Computed values

[PBEsol+DMFT] tetragonal O6Ta2V in P4_2/mnm, +3% biaxial strain in the (001) plane, other dimensions held (remark: not the ground state): max. long-lived d moment (PM state) = 2.911 Bohr magnetons, largest instantaneous d-electron local moment = 3.002 Bohr magnetons
[DD-RSH-CAM] tetragonal Cl4OTe in I4/m, on the lattice of WOCl4: theoretical minimum direct band gap = 2.973 eV
[PBEsol] tetragonal AlAuW2 in I4/mmm: volume per atom = 16 Å³ per atom
[r²SCAN] Pb2SnHgS4 in P2/m, on the lattice of Pb2SnHgSe4: density of electronic states g(E) within roughly 0.2 eV on either side of the Fermi level = 0.077 states/eV per atom
[PET-OMat-S (machine-learned potential)] Nb3W5 in Im-3m, -1.2% biaxial strain in the (001) plane: volume per atom = 17 Å³ per atom
[PBEsol+DMFT] trigonal CGeHfNb in P-3m1, +1.2% biaxial strain in the (11-20) plane: max. long-lived d moment (PM state) = 0.103 Bohr magnetons, largest instantaneous d-electron local moment = 1.692 Bohr magnetons, quasiparticle mass enhancement factor m*/mb = 1.037
[r2SCAN+D3(BJ)] Ta2Se5 in Pmmn, -3% biaxial strain in the (001) plane: average electron effective mass = 0.31 m0
[MACE-MPA-0+D3(BJ) (machine-learned potential)] rhombohedral Al4Ga3InSb8 in R3m: bulk modulus B = 56 GPa
[r2SCAN+D3(BJ)] TcF6 in R-3: mass per unit volume = 3.738 g/cm^3, mean nearest-neighbour (NN) spacing = 1.825 Å, distance from technetium to the closest atom in its first coordination shell = 1.825 Å, first-shell Tc bond distance (max.) = 1.825 Å [experiment: TcF6 (cubic, Im-3m): density = 3 g/cm³ (298 K)]
[HSE12s] orthorhombic MoTa11 in Immm: density of electronic states g(E) within roughly 0.4 eV on either side of the Fermi level = 0.997 states/eV per atom
[HSE06] tetragonal Al2Ru in I4/mmm, +1.5% biaxial strain in the (100) plane: strain energy Es = 6.493 meV atom⁻¹, ⟨σ∥⟩ (tension positive) = 5.211 GPa
[r²SCAN] trigonal Ge4Ni in P3_121, -1% biaxial strain in the (0001) plane: εzz (z normal to the (0001) plane) = 0.861 %
[WC] trigonal As2Li3Lu in P-3m1 (remark: doubtful: the gap is so narrow that the bands may be crossed or inverted): theoretical minimum direct band gap = 1.261 eV
[HSE06] orthorhombic Cs2NiPdRb2Se4 in Pmm2: average electron effective mass = 0.68 m0
[HSE06] trigonal CoIr2PtSi5 in P3m1: theoretical VBM–CBM gap = 0.0 eV
[LDA] hexagonal Na2NbS4V in P-6m2: Debye characteristic temperature from elastic data = 490.3 K
[optB88-vdW] rhombohedral CoPdSi4 in R-3m: density of electronic states g(E) within roughly 0.2 eV on either side of the Fermi level = 0.185 states/eV per atom
[MACE-MPA-0 (machine-learned potential)] CoTi3Cu4 in P4mm: formation energy per atom = -0.1 eV per atom
[r²SCAN] rhombohedral Ba4O12Ru2TaZr in R-3m, +1% biaxial strain in the (0001) plane: volume per atom = 15 Å³ per atom
[PBEsol] orthorhombic MgPb3Se2Te2 in Cmm2: VRH shear modulus G = 20.79 GPa, Young's modulus (Voigt–Reuss–Hill average) = 53.37 GPa, ν_VRH = 0.283, isotropic aggregate VP = 3.079 km/s, transverse elastic wave velocity in the polycrystal = 1.693 km/s
[SevenNet-l3i5 (machine-learned potential)] rhombohedral Pb4SSe2Te in R3m, R3m order with 10% unlike pairs: formation energy per atom = -0.5 eV per atom
[SCAN+rVV10] hexagonal AuSn in P6/mmm (remark: doubtful): density of electronic states g(E) within roughly 0.2 eV on either side of the Fermi level = 0.482 states/eV per atom
[HSE06] rhombohedral Co2HgRhSc4 in R-3m, +2.4% biaxial strain in the (0001) plane, other dimensions held: theoretical VBM–CBM gap = 0.0 eV
[PBEsol] tetragonal MoNbPt6 in P4/mmm, -1.5% biaxial strain in the (001) plane, other dimensions held: density of electronic states g(E) within roughly 0.2 eV on either side of the Fermi level = 1.012 states/eV per atom, spin polarization near the Fermi level = 28.65 %, maximum atom-resolved spin moment = 1.345 Bohr magnetons, strain energy Es = 14.27 meV atom⁻¹, ⟨σ∥⟩ (tension positive) = -10.00 GPa